Computed values

formula	space group	functional	result
Mn4Fe8GeSi3	R-3m	r2SCAN meta-GGA	plasma frequency 2.93 eV; root-mean-square Fermi velocity 2.56 ×10⁵ m/s; bulk resistivity × electron mean free path 16.2 ×10⁻¹⁶ Ω m²; minimum unscreened plasma frequency 0.72 eV; ω$_{p}$,max 3.55 eV; best-axis ρλ 11.1 ×10⁻¹⁶ Ω m²
cubic CaLaNi$_{4}$	No. 216	r2SCAN meta-GGA	plasma frequency 3.23 eV; root-mean-square Fermi velocity 2.39 ×10⁵ m/s; bulk resistivity × electron mean free path 12.6 ×10⁻¹⁶ Ω m²
monoclinic SrAu$_{3}$In$_{6}$	No. 11	r2SCAN meta-GGA	plasma frequency 4.24 eV; root-mean-square Fermi velocity 6.38 ×10⁵ m/s; bulk resistivity × electron mean free path 18.9 ×10⁻¹⁶ Ω m²; minimum unscreened plasma frequency 3.21 eV; ω$_{p}$,max 5.59 eV; best-axis ρλ 11.2 ×10⁻¹⁶ Ω m²
rhombohedral Sr$_{2}$Mg$_{3}$Al	No. 166	r2SCAN meta-GGA	plasma frequency 4.29 eV; root-mean-square Fermi velocity 5.56 ×10⁵ m/s; bulk resistivity × electron mean free path 15.8 ×10⁻¹⁶ Ω m²; minimum unscreened plasma frequency 4.02 eV; ω$_{p}$,max 4.78 eV; best-axis ρλ 13.6 ×10⁻¹⁶ Ω m²
cubic VCrIrSi	No. 216	r2SCAN meta-GGA	plasma frequency 2.21 eV; root-mean-square Fermi velocity 2.93 ×10⁵ m/s; bulk resistivity × electron mean free path 32.6 ×10⁻¹⁶ Ω m²
orthorhombic Ni$_{2}$Al	No. 62	r2SCAN meta-GGA	plasma frequency 4.99 eV; root-mean-square Fermi velocity 4.36 ×10⁵ m/s; bulk resistivity × electron mean free path 9.10 ×10⁻¹⁶ Ω m²; minimum unscreened plasma frequency 4.92 eV; ω$_{p}$,max 5.09 eV; best-axis ρλ 8.77 ×10⁻¹⁶ Ω m²
monoclinic YScAl$_{3}$Si$_{2}$	No. 8	r2SCAN meta-GGA	plasma frequency 4.27 eV; root-mean-square Fermi velocity 6.64 ×10⁵ m/s; bulk resistivity × electron mean free path 19.0 ×10⁻¹⁶ Ω m²; minimum unscreened plasma frequency 3.90 eV; ω$_{p}$,max 4.59 eV; best-axis ρλ 17.2 ×10⁻¹⁶ Ω m²
tetragonal Ti$_{5}$CoNi$_{4}$	No. 123	r2SCAN meta-GGA	plasma frequency 4.35 eV; root-mean-square Fermi velocity 3.33 ×10⁵ m/s; bulk resistivity × electron mean free path 9.29 ×10⁻¹⁶ Ω m²; minimum unscreened plasma frequency 2.69 eV; ω$_{p}$,max 4.97 eV; best-axis ρλ 7.21 ×10⁻¹⁶ Ω m²
orthorhombic Ce$_{3}$Rh$_{4}$Si$_{4}$	No. 71	r2SCAN meta-GGA	plasma frequency 2.29 eV; root-mean-square Fermi velocity 1.87 ×10⁵ m/s; bulk resistivity × electron mean free path 22.5 ×10⁻¹⁶ Ω m²; minimum unscreened plasma frequency 1.62 eV; ω$_{p}$,max 2.81 eV; best-axis ρλ 14.6 ×10⁻¹⁶ Ω m²
ThSiTe	I4/mmm	r²SCAN+rVV10	plasma frequency 3.11 eV; root-mean-square Fermi velocity 6.76 ×10⁵ m/s; bulk resistivity × electron mean free path 37.1 ×10⁻¹⁶ Ω m²; minimum unscreened plasma frequency 1.67 eV; ω$_{p}$,max 3.63 eV; best-axis ρλ 27.6 ×10⁻¹⁶ Ω m²
YbRu2Si2	I4/mmm	r2SCAN meta-GGA	plasma frequency 2.65 eV; root-mean-square Fermi velocity 1.78 ×10⁵ m/s; bulk resistivity × electron mean free path 17.0 ×10⁻¹⁶ Ω m²; minimum unscreened plasma frequency 2.19 eV; ω$_{p}$,max 2.85 eV; best-axis ρλ 15.2 ×10⁻¹⁶ Ω m²
cubic HfZr$_{3}$O	No. 221	r2SCAN meta-GGA	plasma frequency 4.63 eV; root-mean-square Fermi velocity 4.75 ×10⁵ m/s; bulk resistivity × electron mean free path 11.2 ×10⁻¹⁶ Ω m²
rhombohedral BaSr$_{2}$Au	No. 166	r2SCAN meta-GGA	plasma frequency 1.13 eV; root-mean-square Fermi velocity 2.60 ×10⁵ m/s; bulk resistivity × electron mean free path 112 ×10⁻¹⁶ Ω m²; minimum unscreened plasma frequency 0.40 eV; ω$_{p}$,max 1.36 eV; best-axis ρλ 79.8 ×10⁻¹⁶ Ω m²
Na3PaNp2Te6	C2/m	r²SCAN+rVV10	plasma frequency 0.83 eV; root-mean-square Fermi velocity 1.30 ×10⁵ m/s; bulk resistivity × electron mean free path 114 ×10⁻¹⁶ Ω m²; minimum unscreened plasma frequency 0.67 eV; ω$_{p}$,max 1.03 eV; best-axis ρλ 78.7 ×10⁻¹⁶ Ω m²
cubic VNiRuAl	No. 216	r2SCAN meta-GGA	plasma frequency 2.09 eV; root-mean-square Fermi velocity 3.26 ×10⁵ m/s; bulk resistivity × electron mean free path 44.2 ×10⁻¹⁶ Ω m²; current spin polarization 100 %
hexagonal Y$_{3}$AgIn$_{5}$	No. 189	r2SCAN meta-GGA	plasma frequency 3.20 eV; root-mean-square Fermi velocity 4.63 ×10⁵ m/s; bulk resistivity × electron mean free path 23.0 ×10⁻¹⁶ Ω m²; minimum unscreened plasma frequency 2.84 eV; ω$_{p}$,max 3.37 eV; best-axis ρλ 21.8 ×10⁻¹⁶ Ω m²
Mg3AgIn2	P4/mmm	r2SCAN meta-GGA	plasma frequency 8.05 eV; root-mean-square Fermi velocity 12.2 ×10⁵ m/s; bulk resistivity × electron mean free path 9.90 ×10⁻¹⁶ Ω m²; minimum unscreened plasma frequency 7.76 eV; ω$_{p}$,max 8.19 eV; best-axis ρλ 9.82 ×10⁻¹⁶ Ω m²
orthorhombic ScCu$_{6}$Ga$_{6}$	No. 71	r2SCAN meta-GGA	plasma frequency 5.35 eV; root-mean-square Fermi velocity 8.09 ×10⁵ m/s; bulk resistivity × electron mean free path 14.5 ×10⁻¹⁶ Ω m²; minimum unscreened plasma frequency 5.07 eV; ω$_{p}$,max 5.82 eV; best-axis ρλ 11.8 ×10⁻¹⁶ Ω m²
CoAu3Zn4	P4/mmm	r2SCAN meta-GGA	plasma frequency 6.39 eV; root-mean-square Fermi velocity 9.76 ×10⁵ m/s; bulk resistivity × electron mean free path 12.3 ×10⁻¹⁶ Ω m²; minimum unscreened plasma frequency 5.04 eV; ω$_{p}$,max 6.97 eV; best-axis ρλ 10.5 ×10⁻¹⁶ Ω m²
monoclinic Fe$_{5}$Pd$_{2}$Pt$_{5}$	No. 12	r2SCAN meta-GGA	plasma frequency 5.05 eV; root-mean-square Fermi velocity 5.07 ×10⁵ m/s; bulk resistivity × electron mean free path 12.5 ×10⁻¹⁶ Ω m²; minimum unscreened plasma frequency 4.21 eV; ω$_{p}$,max 6.27 eV; best-axis ρλ 7.58 ×10⁻¹⁶ Ω m²
orthorhombic Cu$_{14}$AuAs	No. 38	r2SCAN meta-GGA	plasma frequency 5.26 eV; root-mean-square Fermi velocity 6.48 ×10⁵ m/s; bulk resistivity × electron mean free path 12.3 ×10⁻¹⁶ Ω m²; minimum unscreened plasma frequency 4.99 eV; ω$_{p}$,max 5.61 eV; best-axis ρλ 10.8 ×10⁻¹⁶ Ω m²
orthorhombic ordered ZnGa$_{2.25}$Al$_{2.75}$	No. 65	r2SCAN meta-GGA	plasma frequency 7.78 eV; root-mean-square Fermi velocity 10.6 ×10⁵ m/s; bulk resistivity × electron mean free path 9.21 ×10⁻¹⁶ Ω m²; minimum unscreened plasma frequency 7.04 eV; ω$_{p}$,max 8.81 eV; best-axis ρλ 7.43 ×10⁻¹⁶ Ω m²
tetragonal Sc$_{5}$Mg$_{2}$Ag$_{2}$Zn	No. 127	r2SCAN meta-GGA	plasma frequency 2.68 eV; root-mean-square Fermi velocity 2.81 ×10⁵ m/s; bulk resistivity × electron mean free path 21.5 ×10⁻¹⁶ Ω m²; minimum unscreened plasma frequency 2.30 eV; ω$_{p}$,max 3.30 eV; best-axis ρλ 16.0 ×10⁻¹⁶ Ω m²
monoclinic Mo$_{6}$Ni$_{3}$IrN$_{2}$	No. 4	r2SCAN meta-GGA	plasma frequency 1.72 eV; root-mean-square Fermi velocity 1.48 ×10⁵ m/s; bulk resistivity × electron mean free path 26.4 ×10⁻¹⁶ Ω m²; minimum unscreened plasma frequency 1.62 eV; ω$_{p}$,max 1.84 eV; best-axis ρλ 23.6 ×10⁻¹⁶ Ω m²